Computed values

formula & symmetry & case & theory & remark & Fermi-surface average of v$_F$ [10⁵ m/s] \\
\hline
L12 TiRh$_3$ & - & - & rSCAN & doubtful & 4.219 \\
TaMoN$_2$ & P4/mmm, no. 123 & in the TaNbN$_2$ lattice & PBE & doubtful & 5.493 \\
hcp Co & P6$_3$/mmc, no. 194 & - & LDA & doubtful & 3.518 \\
AgSn & P6$_3$/mmc, no. 194 & - & PBEsol & doubtful & 10.99 \\